Computed values

MgZnPdO4 in Imma, orthorhombic, at 600 K / r²SCAN / phonon frequency at which cumulative κ_lat reaches 50% of the total: 70 cm^-1 / phonon frequency at which cumulative κ_lat reaches 90% of the total: 217 cm^-1
magnesium tetraborate in Cmcm, orthorhombic, at 600 K / r²SCAN / phonon frequency at which cumulative κ_lat reaches 50% of the total: 139 cm^-1 / phonon frequency at which cumulative κ_lat reaches 90% of the total: 419 cm^-1
Ni3Si in Pm-3m, at 600 K / r²SCAN / phonon frequency at which cumulative κ_lat reaches 50% of the total: 111 cm^-1 / phonon frequency at which cumulative κ_lat reaches 90% of the total: 239 cm^-1
Sr2PtH6 in Cmce, orthorhombic, at 300 K / r²SCAN / phonon frequency at which cumulative κ_lat reaches 50% of the total: 44 cm^-1 / phonon frequency at which cumulative κ_lat reaches 90% of the total: 136 cm^-1